Task: estimate the r2SCAN result for the (11-20) surface of TiNbTc (space group P3m1).
Answer: surface energy σ 2.4 J m⁻²

Task: estimate the r2SCAN result for CsDyTe2(0001) surface (space group R-3m).
Answer: surface energy σ 0.4 J m⁻²

Task: estimate the r²SCAN+rVV10 result for LiNbSeS(01-18) surface (space group R3m).
Answer: surface energy σ 1.2 J m⁻²

Task: estimate the r2SCAN result for CaSm2Gd5N8(110) surface (space group I4/mmm).
Answer: surface energy σ 1.0 J m⁻²

Task: estimate the r2SCAN result for AuVO4(11-1) surface (space group C2/c).
Answer: surface energy σ 0.4 J m⁻²

Q: What does r2SCAN give for Ta3VNi2(131) surface (space group Fmm2)?
A: The surface energy σ is 2.6 J m⁻².

Task: estimate the r2SCAN result for O3-lithium chromium oxide(0001) surface.
Answer: surface energy σ 1.1 J m⁻²

Q: What does r2SCAN give for Mn2Co2Al(110) surface (space group I4/mmm)?
A: The surface energy σ is 2.1 J m⁻².

Q: What does r2SCAN give for BiGa2S4(110) surface (space group P4/nnc)?
A: The surface energy σ is 0.3 J m⁻².

Q: What does r²SCAN+rVV10 give for KSn6Ge24MoTe32(0001) surface (space group R3m)?
A: The surface energy σ is 0.3 J m⁻².

Q: What does r²SCAN+rVV10 give for Na3Li3Sb2(112) surface (space group P-4m2)?
A: The surface energy σ is 0.6 J m⁻².

Task: estimate the r2SCAN result for the (102) surface of Ca4Cd3ZnHf8O24 (space group Pm).
Answer: surface energy σ 1.4 J m⁻²

Task: estimate the r2SCAN result for pyrochlore lanthanum hafnate(110) surface (space group Fd-3m).
Answer: surface energy σ 1.2 J m⁻²

Q: What does r2SCAN give for the (11-22) surface of GdB2 (space group P6/mmm)?
A: The surface energy σ is 1.8 J m⁻².

Q: What does PBEsol give for La2BC(40-1) surface (space group C2/m) (remark: perhaps lowered by a distortion)?
A: The surface energy σ is 0.8 J m⁻².

Q: What does r2SCAN give for the (111) surface of lanthanum disilicide (LaSi2) (space group P4_2/mmc)?
A: The surface energy σ is 0.8 J m⁻².